{"compound": "Ca₅GaGe₂", "space_group": "#140", "method": "DFT (r2SCAN)", "calculated density [g/cc]": 3.07, "signed distance to the hull of all other phases (positive above) [meV atom⁻¹]": 63, "cohesive energy of the solid [eV/atom]": 3.24, "total DOS at the Fermi energy [per eV per atom]": 0.73}